Computed values

monoclinic HfO2 in P21/c, Ta on Hf's site, charge +1, no free-carrier scattering, averaged over directions
functional: HSE06 (partly with r2SCAN force constants) + T-matrix and Boltzmann transport
remark: the same calculation in r2SCAN missed its lab check on dopants that give free carriers; the defect's scattering is probably a little low; the change in the bonds probably reaches beyond the atoms calculated; the host's anharmonic force constants fit less well than usual
lattice thermal conductivity at 300 K (1e17 defects/cm³): 13.1 W/(m K)
lattice thermal conductivity at 300 K (1e18 defects/cm³): 13.1 W/(m K)
lattice thermal conductivity at 300 K (1e19 defects/cm³): 13.0 W/(m K)
lattice thermal conductivity at 300 K (1e20 defects/cm³): 12.8 W/(m K)
lattice thermal conductivity at 300 K (1e21 defects/cm³): 11.1 W/(m K)

amorphous In-Ga-Zn-O (In:Ga:Zn = 1:1:4), Zn atom (bonded to 4 O; to 5 O without the defect; 2.56 Å from the defect) at an O vacancy (charge +2; the missing O was bonded to 1 Ga and 3 Zn; nearest metals Zn at 2.2 Å, Zn at 2.4 Å, Ga at 2.4 Å, Zn at 2.6 Å and Ga at 3.1 Å)
functional: r2SCAN meta-GGA
remark: not checked against measurements; a learned potential made the glass; without the cell's charged background, about 0.2 eV higher per unit of positive charge; with the core hole its sign may differ
initial-state Zn 1s binding-energy shift (relative to its element's mean in the defect-free film): 0.41 eV
initial-state Zn 1s binding-energy shift (relative to the same atom without the defect): 0.31 eV

amorphous SiO2 with 4.1 OH per nm², reaction WF6 → WF5* + F* at a full inhibitor layer of acetic acid (bound by AcOH + OH* → C2H3O2* + H2O; 3.4 per nm²), less one molecule per cell,, 1.45 nm² cell, gas at 10 Pa
functional: transition-state theory on r2SCAN+rVV10
remark: not checked against measurements; one patch of a glass that a learned potential made; the product can fall back, so it assumes a further step that takes 1 s; the slab has a lower form; with estimated vibrations
log10 of the net rate per site in s⁻¹, ignoring competing reactions (250 °C): -12.5
log10 of the net rate per site in s⁻¹, ignoring competing reactions (400 °C): -12.9
log10 of the net rate per site in s⁻¹, ignoring competing reactions (550 °C): -13.2

gaseous SiH2Br2, name: dibromosilane
functional: binary-encounter-Bethe (BEB) theory on Hartree-Fock orbitals with an ωB97M-V threshold
remark: not checked against measurements
total electron-impact ionization cross section at 12 eV: 0.243 Å²
total electron-impact ionization cross section at 15 eV: 1.87 Å²
total electron-impact ionization cross section at 20 eV: 4.91 Å²
total electron-impact ionization cross section at 30 eV: 8.63 Å²
total electron-impact ionization cross section at 50 eV: 11.2 Å²
total electron-impact ionization cross section at 70 eV: 11.3 Å²

HfCl4 adsorbed on β-Si3N4(0001) with 6.0 OH and 6.0 NH per nm², coverage 0.67 per nm², intact
functional: r2SCAN+rVV10
remark: not checked against measurements; the surface is metastable, as it has a lower form; a bond of the surface opens
adsorption energy (negative if bound): -1.46 eV

a-SiCN:H with 39 at.% H (modeled as Si36N22C28H54), reaction Si-N + H2 → Si-H + H-N of one molecule with one Si-N bond, attack at Si bearing 1 N and 3 C, one 1.77 Å bond chosen as representative, leaving N attached to 3 Si with its other bonds 113° and 119° from it
functional: PBE0-D3(BJ) on r2SCAN+rVV10 geometries
remark: not checked against measurements; the glass is a bond-switching model
energy of the molecule beside the bond before it reacts (relative to the free gas and the empty glass): -0.12 eV

amorphous In-Ga-Zn-O (In:Ga:Zn = 1:3:6), Ga atom (with a share of the trapped electrons; neighbours O at 1.87, 1.91 and 1.96 Å; nearest metal In at 2.73 Å; 4.15 Å from the defect) at interstitial H (charge -1; as a hydroxyl; nearest metals Ga at 2.4 Å, Zn at 2.6 Å, In at 2.7 Å, In at 2.7 Å and Zn at 3.0 Å)
functional: r2SCAN meta-GGA
remark: a learned potential made the glass; metals trap two of the electrons, and in HSE06 such forms are almost never as stable as charge +1
gain of s electrons in the atom's sphere (relative to the same atom without the defect): 0.10

Pt3Tl2 in P63/mmc, #194, geometry optimized at the r²SCAN level
functional: r2SCAN + SOC + Boltzmann transport with a constant relaxation time
remark: the same calculation in r2SCAN missed its lab check on Hall coefficients for a constant mean free path; the mean Hall coefficient's sign depends on the scattering that is assumed
ordinary weak-field Hall coefficient at 295 K (negative if electron-like) (field along a): -56.2 ×10⁻¹⁰ m³/C
ordinary weak-field Hall coefficient at 295 K (negative if electron-like) (field along c): 28.3 ×10⁻¹⁰ m³/C
ordinary weak-field Hall coefficient at 295 K (negative if electron-like) (averaged over directions): -28.0 ×10⁻¹⁰ m³/C

gas-phase dissociative ionization e⁻ + dioxane → C4H7O2 (SMILES [CH]1COCCO1) + H⁺ + 2 e⁻, parent molecule: 1,4-dioxane
functional: PBE0-D3(BJ)//ωB97X-D3(BJ)
thermochemical threshold energy at 0 K: 17.55 eV

an isolated pair of neutral Ge and Kr atoms, lowest electronic state found, relative to the separate atoms
functional: scalar-relativistic MP2
remark: not checked against measurements
interaction energy (0.8 Å apart): 342.7 eV
interaction energy (0.9 Å apart): 213.0 eV
interaction energy (1 Å apart): 138.7 eV
interaction energy (1.1 Å apart): 92.91 eV
interaction energy (1.2 Å apart): 63.00 eV
interaction energy (1.3 Å apart): 42.90 eV

LiNbO3-type lithium tantalate, In_Li defect
functional: DD-RSH-CAM
remark: a further charge may be stable
highest stable charge: 2 e
lowest stable charge: 0.00 e

cyclo[CH(SiI3)CHCHCHCH] on the (111) face of C54 TiSi2, Si-terminated
functional: detailed balance with unit sticking on rev-vdW-DF2
remark: this method missed its lab check on binding energies
log10 of the desorption rate constant in s⁻¹ (200 °C): 9.9
log10 of the desorption rate constant in s⁻¹ (300 °C): 11.6
log10 of the desorption rate constant in s⁻¹ (400 °C): 12.8

pair of neutral P and Ar atoms in vacuum, most stable electronic state found within the spin-unrestricted approach
functional: scalar-relativistic CCSD(T)
remark: unlike r2SCAN's
net number of unpaired spins (0.15 Å apart): 1
net number of unpaired spins (0.9 Å apart): 1

an α-In2Se3-type monolayer of In2Se3, at +4% biaxial strain, in a form with sixfold metals and the middle anion moved along a lattice vector, on the polar form's lattice
functional: DFT (PBEsol)
remark: not checked against measurements
energy relative to the polar form: 98.64 meV per 5-atom cell

anatase TiO2 co-doped with 2 In substituting for Ti and 2 interstitial H per 8 formula units, most stable arrangement identified, cell fully relaxed at 0 GPa
functional: HSE06 on r2SCAN+rVV10 geometries
remark: the same calculation in r2SCAN+rVV10 missed its lab check; these methods wrongly put other TiO2 phases below rutile
energy relative to the rutile phase: 5.3 meV per formula unit

the gas-phase reaction GeH3(OMe) → GeH2(OMe) + H
functional: a collision-limit estimate on ωB97M(2)//PBE0-D3(BJ)
remark: not checked against measurements
log10 of an upper bound on the high-pressure rate constant in s⁻¹ (200 °C): -21.5
log10 of an upper bound on the high-pressure rate constant in s⁻¹ (300 °C): -14.7
log10 of an upper bound on the high-pressure rate constant in s⁻¹ (400 °C): -10.0

a free-standing (101) film of 4 cation layers cut from polar orthorhombic (Pca21) ZrO2, polar axis c, 1×2 cell, with 1 × (O²⁻ added on the positive face and O²⁻ taken off on the negative face) per 74 Å² cell
functional: r2SCAN+rVV10
remark: not checked against measurements; it may have no barrier to the lower form; only metastable; the k-mesh can miss a band edge
electron affinity (from the bulk band edge, polarization's positive face): 2.46 eV
electron affinity (from the bulk band edge, polarization's negative face): 2.50 eV

Cu(hfac)2 adsorbed on Al-terminated θ-CuAl2(001) precovered with 1.6 CH3CH(CH2)CH3 per nm², 1.83 nm² cell, hfac: hexafluoroacetylacetonate
functional: rev-vdW-DF2
remark: the surface itself rearranges; an adsorbed state may be short-lived; it may split as it lands; the layer has a lower arrangement that the search missed
longest O-C bond length within the adsorbate: 1.49 Å
longest C-C bond length within the adsorbate: 1.52 Å
longest C-F bond length within the adsorbate: 1.40 Å

rock salt GaN with Mg on 4.17% of the cation sites and Si on 4.17% of the cation sites, stress-free, one quasi-random Ga44Mg2Si2N48 cell
functional: r2SCAN+rVV10
remark: the same calculation in HSE06 missed its lab check
calculated band gap (counting any defect levels): 1.2 eV

a-In-Zn-O (cation ratio In:Zn = 5:1), In atom (bonded to 5 O; 3.08 Å from the defect) at an O vacancy (charge 0; the missing O was bonded to 3 In; nearest metals In at 1.9 Å, In at 2.5 Å, In at 2.5 Å, In at 3.1 Å and In at 3.3 Å)
functional: HSE06 on r2SCAN geometries
remark: such values missed their lab check, which had only other elements; a learned potential made the glass; it may ionize in a larger cell
quadrupole coupling C_Q of ¹¹⁵In: 221 MHz

diamond-cubic Ge in Fd-3m, interstitial O, at the measured lattice, charge 0, atom: Ge with 1 O at 1.79 Å and 3 Ge at 2.42 to 2.43 Å, 1.8 Å from the defect
functional: r2SCAN ΔSCF
remark: such values missed their lab check; one k-point can split like atoms by about 0.3 eV; r2SCAN's shift here is over 25% off that measured for like bonds
initial-state part of the Ge 2p shift (relative to the perfect crystal): -0.05 eV
final-state (screening) part of the Ge 2p shift (relative to the perfect crystal): 0.25 eV

non-crystalline InGaZnO4, O atom (neighbours Ga at 1.92 Å (which has 4 O), Ga at 1.94 Å (4 O), Zn at 1.99 Å (5 O), In at 2.28 Å (6 O); 2.47 Å from the defect) at an O vacancy (charge +2; the missing O was bonded to 2 In and 1 Ga; nearest metals Ga at 2.4 Å, In at 2.5 Å, In at 2.5 Å, Ga at 3.0 Å and Zn at 3.1 Å)
functional: LAK on r2SCAN geometries
remark: such values missed their lab check; a learned potential made the glass
quadrupole coupling C_Q of ¹⁷O: -2.61 MHz
field-gradient asymmetry η: 0.86

IrCl on Si-precovered Ir(111) (16.5 Si/nm²), slab area 1.03 × 10⁻¹⁴ cm² per cell
functional: optB88-vdW//rev-vdW-DF2
remark: the same calculation in rev-vdW-DF2 missed its lab check on clean surfaces; the surface itself rearranges; the layer rearranges into a lower form than its reference; an adsorbed state may be short-lived; the layer is metastable
formation energy (against Ir(s), HCl(g) and H2(g)): -1.87 eV
change in adsorption energy from the clean surface (positive if weaker): -1.77 eV

silicon, Ag_Si defect, μ_tot(q = +1) = 2 μB, μ_tot(q = 0) = 1 μB
functional: DD-r2SCAN
remark: the spin is unsure
mass-weighted displacement ΔQ between the charge states (+1/0): 1.54 amu^½ Å
largest displacement of an atom between the charge states (+1/0): 0.09 Å